First-principles data

| compound | space group | case | theory | remark | result |
|---|---|---|---|---|---|
| CaZnAsI | Pmm2 | - | MACE-MPA-0 (machine-learned potential) | - | ΔH_f -0.79 eV/atom |
| SnGe₃O₈ | C2/m | - | rigid-ion Morse (force field) | - | volume per atom 10.0 Å^3/atom |
| WSeTe | P-3m1 | P-3m1-type order, 0% pairs of dissimilar atoms | LDA | doubtful: it includes the strain energy of another functional's geometry | energy per atom referenced to the P-6m2-ordered phase with 0% unlike pairs 0.262 meV atom⁻¹ |
| Li₂BiAsF₁₂ | P-1 | - | HSE06@PBE | - | computed band gap 4.92 eV |
| TaZrC₂ | R-3m | in the HfZrC₂ lattice | rev-vdW-DF2 | - | DOS within ~0.2 eV of E_F 0.264 states/eV per atom |
| In₃GaP₂As₂ | Cm | - | HSE06@PBE | - | computed band gap 0.85 eV |
| platinum(II) sulfide (PtS) | P4₂/mmc | +1.5% equibiaxial strain in (001) | PBE | - | energy difference ΔE with respect to the unstrained lattice 3.996 meV atom⁻¹; mean biaxial stress (tension positive) 2.279 GPa |
| In₂Ga₃AlP₆ | P3m1 | - | r2SCAN | - | CBM effective mass 0.14 m_0 |
| Bi₂NbTe₃ | P-3m1 | - | PBEsol | - | ΔH_f 0.18 eV/atom |
| Fe₃NiB₂ | Fmm2 | - | PBEsol | - | ΔH_f -0.34 eV/atom |
| HfZrN₂ | P4/mmm | - | r2SCAN | doubtful | average band velocity magnitude at E_F 10.48 10⁵ m/s |
| HfNb₃Si₄ | Pm | uniaxial [100] strain of +1.2% | PBE | - | DOS within ~0.2 eV of E_F 0.529 states/eV per atom; energy difference ΔE with respect to the unstrained lattice 1.810 meV atom⁻¹; axial stress under uniaxial loading (tensile positive) 3.097 GPa |
| ZrHf₃O₈ | Immm | in the ZrTi₃O₈ lattice | LAK | - | hole eff. mass (directional harmonic avg.) 1.848 m_0 |
| SnPbGe₂ | P-4m2 | uniaxial [100] strain of +0.75% | MACE-MPA-0 (machine-learned potential) | - | energy difference ΔE with respect to the unstrained lattice 0.223 meV atom⁻¹; axial stress under uniaxial loading (tensile positive) 0.309 GPa |
| CoNiB₂ | Pmn2₁ | uniaxial [100] strain of -1.5% | PBE | - | maximum first-shell bond length around cobalt 2.134 Å; mean transverse normal strain 0.506 % |
| MnCoNi | P3m1 | +3% biaxial strain in (0001), no Poisson relaxation | PBEsol | - | average nearest-neighbor distance ⟨d_NN⟩ 2.422 Å; minimum first-shell coordination distance d_min of Co 2.394 Å; maximum first-shell bond length around cobalt 2.515 Å |
| InGa₃Se₂S₂ | P3m1 | +1.2% equibiaxial strain in (0001) | PBE+D3(BJ) | - | energy difference ΔE with respect to the unstrained lattice 2.053 meV atom⁻¹; mean biaxial stress (tension positive) 1.222 GPa |
| akimotoite (MgSiO3) | R-3 | +3% biaxial strain in the (0001) plane | PBEsol | - | energy difference ΔE with respect to the unstrained lattice 25.11 meV atom⁻¹; mean biaxial stress (tension positive) 14.93 GPa |
| Li₂HOI | Pnma | - | PBE | doubtful | minimum first-shell coordination distance d_min of H 0.981 Å; maximum first-shell bond length around hydrogen 0.981 Å |
| HgGeO3 | R32 | at 12 GPa | PET-OMat-S (machine-learned potential) | - | volume per atom 11.4 Å^3/atom |
| gallium(III) sulfide (Ga₂S₃) | P-3m1 | - | LDA | doubtful | G_Hill 22.47 GPa; Young's modulus E in the Hill approximation 58.64 GPa; elastic stiffness c11 159.4 GPa; elastic stiffness c12 57.49 GPa; elastic stiffness c13 15.20 GPa; elastic stiffness c33 48.70 GPa |
| Sc2Nb2CN3 | R-3m | -3% biaxial strain in the (0001) plane | PBEsol | - | volume per atom 10.6 Å^3/atom |
| Na₂Cu₂SeTe | P4mm | - | LDA | - | computed E_g^dir 0.240 eV |
| CsCuSe₂ | Cmcm | - | PBEsol | without LO-TO splitting | highest Γ-point phonon frequency 307 1/cm |